First-principles data

GGA-PBEsol run on orthorhombic Al3P2N in Imm2, no. 44 finished: V/N = 16.5 Å³/atom